Computed values

Ga8Bi4As3Sb in P3m1 by HSE06 hybrid DFT → computed electronic band gap 0.00 eV
TaNb7N4 in P3m1 by HSE12s → computed electronic band gap 0.00 eV
C5H4O3 in P21/c, at 2 GPa by r²SCAN+D3(BJ) → computed electronic band gap 3.58 eV
TaIrNi2 in P4/mmm, on the lattice of TaCoNi2 by AM05 → computed electronic band gap 0.00 eV
full-Heusler ZrCo2Ga in Fm-3m, +2% biaxial strain in the (001) plane by DFT-LDA → computed electronic band gap 0.00 eV
TaMnCoAl in F-43m, +2.4% biaxial strain in the (110) plane, other dimensions held by HSE03 → computed electronic band gap 1.07 eV
ZrMo3S5Te3 in P3m1 by HSE06+D3(BJ) → computed electronic band gap 0.00 eV
Hf2Ti4NiSb in Pm by HSE06 hybrid DFT → computed electronic band gap 0.00 eV